{"formula": "the gas-phase dissociation Zn(OMe)⁺ → Zn⁺ + OCH3", "xc": "ωB97M-V//ωB97X-D3(BJ)", "remark": "not checked against measurements; the ion is at best metastable", "E_diss at 0 K [eV]": 2.09}
{"formula": "Bi(NH2)⁺(g) → Bi(g) + NH2⁺(g)", "xc": "ωB97M-V//ωB97X-D3(BJ)", "remark": "not checked against measurements", "E_diss at 0 K [eV]": 5.85}
{"formula": "CO elimination from gaseous RhH(CO)4⁺ yielding RhH(CO)3⁺", "xc": "ωB97M-V//ωB97X-D3(BJ)", "remark": "not checked against measurements; far from the other functionals", "E_diss at 0 K [eV]": 0.94}
{"formula": "BH(CO)⁻ formation by gas-phase elimination of atomic H from BH2(CO)⁻", "xc": "ωB97M-V//ωB97X-D3(BJ)", "remark": "not checked against measurements", "E_diss at 0 K [eV]": 3.88}
{"formula": "gas-phase reaction C2F5Br⁻ → CF2Br + CF3⁻", "case": "parent molecule: bromopentafluoroethane", "xc": "ωB97M-V//ωB97X-D3(BJ)", "remark": "not checked against measurements", "E_diss at 0 K [eV]": 3.17}
{"formula": "RuOF2 + O⁺ dissociation channel of isolated RuO2F2⁺", "xc": "ωB97M-V//ωB97X-D3(BJ)", "remark": "not checked against measurements", "E_diss at 0 K [eV]": 5.86}
{"formula": "gas-phase reaction ReOCl3⁻ → ReCl3 + O⁻", "xc": "ωB97M-V//ωB97X-D3(BJ)", "remark": "not checked against measurements", "E_diss at 0 K [eV]": 7.47}
{"formula": "gas-phase reaction SnCl3(NCO)⁻ → SnCl3 + NCO⁻", "xc": "ωB97M-V//ωB97X-D3(BJ)", "remark": "not checked against measurements", "E_diss at 0 K [eV]": 2.51}